{"compound": "K/Nb co-doped perovskite CaTiO3 (4 K_Ca + 4 Nb_Ti per 8 f.u.)", "system": "one quasi-random cell, stress-free", "method": "HSE06 on r2SCAN+rVV10 geometries", "remark": "not checked against measurements; the perovskite cell's tilts and polarity may come from its cation order", "formation energy relative to 0.5 perovskite CaTiO3 + 0.5 perovskite KNbO3 [meV per formula unit]": 172.9}